{"compound": "Cu", "space_group": "Fm-3m", "system": "cleavage through a sheet of Li on Cu sites in the (100) plane, 3.92 Li per nm² or 1 per 4 primitive cells of the plane, neutral cell, cut between atomic planes 1.79 Å apart", "method": "RPBE on rescaled r2SCAN geometries", "remark": "the same calculation in r2SCAN missed its lab check", "E_seg per Li atom (bulk → relaxed cleavage surface, negative values weaken cohesion) [eV]": -0.41, "relative change in relaxed cleavage energy compared with the pristine crystal [%]": -9.7}